PBEsol+SOC predicts that Zn substituting for Pt in Ti6PtSn (Pm-3) (1 in 4) has a DOS near EF (about ±0.4 eV) of 1.168 states/eV per atom.
r2SCAN gives a neutral C vacancy (next to 1 Mo and 3 Si) in MoSi7C8 (I-4m2) (32-atom cell) an average outward breathing displacement of the defect's nearest neighbours of -0.115 Å and a greatest distance moved by any host atom of 0.466 Å.
HSE03 gives an isolated sheet of Te2As2Se (R-3m, rhombohedral) (3-layer slab) an electron affinity χ of 4.06 eV.
SCAN+rVV10 predicts that CuAu-ordered CuAlS2 has a calculated max. energy gap near EF of 1.889 eV and a calculated HOMO-LUMO gap of 1.889 eV. Experiment gives CuAlS2 (I-42d) a band gap of 3.45 eV.
PBEsol gives the (100) surface plane of Ag2GeO3 (Cmc21, orthorhombic) (9.7-Å-thick slab) an E_vac − E_VBM of 5.63 eV.
r2SCAN predicts that a neutral S interstitial in Sc8C3NS3 (R-3m) (30-atom cell) has a DOS near EF (about ±0.4 eV) of 0.223 states/eV per atom.
r2SCAN+D3(BJ) gives the point defect Hf_Al in zinc-blende AlSb (on 1 of 27 sublattice sites) a total spin magnetic moment of the cell of 1 Bohr magnetons and a maximum atom-resolved spin moment of 0.463 Bohr magnetons.
r2SCAN+SOC gives IrRh2Zn (I-4m2) a volume per atom of 13.7 Å³/atom.